DFT results

rev-vdW-DF2 run on the reaction MoOF2* → MoF2* + O* on Mo(111) finished: r(Mo···O) of the scissile bond in the transition structure = 3.55 Å, magnitude of the TS imaginary frequency with the slab atoms held fixed = 88 cm-1, net Bader charge of the adsorbate at the transition state = -1.70 e, ZPVE correction to the forward barrier height = -0.02 eV